With LDA, we obtain for HfVSb [I4/mmm] a volume of 18.3 A^3/atom. Calculations on MoC [P-6m2] (on the lattice of VC) with PBEsol yield a Debye temperature (elastic) of 930.3 K. As measured, unstrained MoC (phase not stated) has a Debye temperature of 620 K. Calculations on antiperovskite Ti3AlN with SCAN (remark: doubtful: it includes the strain energy of another functional's geometry) yield a formation energy per atom of -1.02 eV atom⁻¹. Calculations on Sc2MnCuSi4 [Amm2, no. 38] with SevenNet-l3i5 (machine-learned potential) yield a volume of 14.6 A^3/atom.